Formula & Theory & Remark & Adatom energy at the step bottom relative to the terrace [eV] \\
\hline
single Zr atom adsorbed at a close-packed step of Ni(100) & r²SCAN+rVV10 & the adatom is metastable, as it's lower once it enters or rearranges the surface & -0.572 \\
lone Mg adatom at a square-microfaceted A step on Au(111) & PBEsol & the adatom is metastable, as it's lower once it enters or rearranges the surface & -0.765 \\
single Ti atom adsorbed at a close-packed step of Ag(100) & r²SCAN+rVV10 & the adatom is metastable, as it's lower once it enters or rearranges the surface & -0.477 \\